DFT results

Crystal, System, Theory, Remark, Most stable charge state for E_F at the valence band maximum of monolayer WSe2 [e], net charge of the most stable defect state when the Fermi level is aligned with the CBM of the WSe2 monolayer [e]
onefold-coordinated O atom bonded to a single Hf near the interface of amorphous HfO2 on monolayer WSe2, distance from interface 1 into the amorphous HfO2: 1.3 Å, HSE06+D3(BJ), one site in one model; shallow levels aren't counted, 1, -1